formula, symmetry, case, method, remark, result
unsupported (101) nanosheet comprising 8 cationic layers of orthorhombic Pca21-HfO2, -, "P ∥ c, 3 × (O → 2 F) per face, 36 Å² cell", r2SCAN+rVV10, not checked against measurements; it may have no barrier to the lower form; only metastable, change from the bulk in the spacing between cation layers 1 and 2 (counted from the polarization's positive face) -4.8 %; change from the bulk in the spacing between cation layers 2 and 3 (counted from the polarization's positive face) 15.1 %; change from the bulk in the spacing between cation layers 3 and 4 (counted from the polarization's positive face) -2.3 %; change from the bulk in the spacing between cation layers 4 and 5 (counted from the polarization's positive face) 1.3 %; change from the bulk in the spacing between cation layers 5 and 6 (counted from the polarization's positive face) 6.5 %
diffusion of the Al vacancy along the coincidence interface of NiAl(110) with O-terminated α-quartz SiO2(0001), -, "lattices matched 15:8 by surface cells, in-plane rotation 30°, SiO2 lattice strained to fit by 2.9% and 0.8%", DFT-r2SCAN, this method missed its lab check; an idealized interface, "migration barrier (along [001]) 2.43 eV; migration barrier (along [1-10]) 3.06 eV; migration barrier in the easiest direction minus the bulk's 0.44 eV; migration barrier in the easiest direction minus the bulk's, plus the segregation energy -0.90 eV"
Si3N4, "P31c, trigonal", "α-Si3N4-type, uniaxial tension along [0001], other stresses relaxed", DFT-r2SCAN, -, "transverse strain (perpendicular to the load and to [1-100], at 15% tensile strain) -3.2 %; transverse strain (perpendicular to the load and to [1-100], at 17.5% tensile strain) -3.7 %; transverse strain (perpendicular to the load and to [1-100], at 20% tensile strain) -4.2 %; transverse strain (perpendicular to the load and to [1-100], at 22.5% tensile strain) -4.8 %; transverse strain (perpendicular to the load and to [1-100], at 25% tensile strain) -5.3 %; transverse strain (perpendicular to the load and to [1-100], at 27.5% tensile strain) -5.9 %"
non-crystalline Ga-Zn oxide of metal composition Ga:Zn = 2:1, -, "H atom (of a hydroxyl; nearest O at 1.000 and 1.60 Å; its O has Ga at 1.90 Å (which has 4 O), Zn at 2.11 Å (5 O), Zn at 2.14 Å (5 O)) at interstitial H (charge +1; as a hydroxyl; nearest metals Ga at 2.3 Å, Zn at 2.4 Å, Ga at 2.5 Å, Ga at 2.5 Å and Zn at 2.6 Å)", HSE06 on r2SCAN geometries, "such values missed their lab check, which had only other elements; a learned potential made the glass", quadrupole coupling C_Q of ²H 0.187 MHz; field-gradient asymmetry η 0.13
the reaction NH* → H* + N* on Al-terminated NiAl(100), -, -, rev-vdW-DF2, -, N-H distance in the transition state (breaking bond) 1.42 Å; magnitude of the transition state's imaginary frequency (rigid slab) 1582 cm-1; net Bader charge on the adsorbate in the transition state -2.18 e; zero-point correction to the forward barrier -0.20 eV
a 4-atom Fe cluster on bare GaN(10-10), -, "lowest form found, unreacted with the surface", DFT-PBEsol, the same calculation in r2SCAN+rVV10 missed its lab check; rests on an intact structure that is metastable against reacting with the surface; the flat form isn't level, energy per atom relative to the bulk metal 1.68 eV; binding energy per atom against free atoms (positive if bound) 3.98 eV; energy to split into adsorbed clusters of 2 and 2 atoms 1.07 eV
Cr segregant at the N-terminated Cu(111)/TiN(111) coincidence interface, -, "substituting on the most open Cu site, one solute atom per 0.66 nm², matched at 4:3 surface cells, rotated by 30°, TiN strained by -2.4% and -2.4%", DFT-r2SCAN, "not checked against measurements; an idealized interface, with no sites tried inside the TiN; the two sides sheared, so it depends on the coverage", segregation energy from a substitutional site in bulk Cu (negative if bound) -0.02 eV
a Ge dangling bond (backed by two Si and one Ge) near the interface of SiO2 on relaxed Si0.5Ge0.5(001), -, "0.9 Å into the Si0.5Ge0.5 from interface 1, total charge +1, reaction: Ge-H → bare Ge + H in a nearby bond", DFT-HSE06, one path at one site in one model; the products have a lower arrangement; this method missed its lab check, energy of the final state relative to the neutral passivated site alone and a hole at the valence edge of Si0.5Ge0.5 2.19 eV
bare Cu(100), -, "O atom (in C5O5W; bonded to C; one of 5 alike) of reacted W(CO)6 (split into C5O5W (on Cu) and CO (on Cu)), coverage 0.99 per nm²", r2SCAN+rVV10, other products may be lower, bond length O-C 1.16 Å; height above the adsorbate-free surface's top heavy atom 2.7 Å
elementary step Al(C2H5)Cl* + * → AlCl* + C2H5* on Al-terminated Ni2Al3(10-11), -, -, harmonic transition-state theory on rev-vdW-DF2, "this method missed its lab check on barriers; the barrier may be too low, as DFT didn't follow the whole path", "log10 of the forward rate constant in s⁻¹ (200 °C) 8.6; log10 of the forward rate constant in s⁻¹ (300 °C) 9.3; log10 of the forward rate constant in s⁻¹ (400 °C) 9.7; log10 of the backward rate constant in s⁻¹ (300 °C, per site at unit coverages) 5.4"
α-cristobalite SiO2(101) with 4.9 OCH3 per nm², -, "etch step (*O)3Si(OCH3) + H2O(g) → (*O)2Si(OCH3)(OH) + *OH (H2O breaking the Si-O back bond), 1.63 nm² cell", HSE06-D3(BJ)//r2SCAN+rVV10 with a ωB97M-V cluster correction, r2SCAN+rVV10 missed its lab check on barriers, activation barrier (from the adsorbed state) 1.83 eV; transition-state energy (relative to the separated reactants) 1.45 eV; reverse barrier 1.13 eV
reaction PtCl2(CO)2* → PtCl2(CO)* + CO* on Si-terminated PtSi(011) (axes b < a < c) precovered with 17.7 Pt per nm², -, lateral cell area: 1.58 nm², r2SCAN+rVV10//rev-vdW-DF2, the same calculation in rev-vdW-DF2 missed its lab check on clean surfaces' barriers; the surface itself rearranges, energy of the transition state relative to the gas-phase reactant -2.97 eV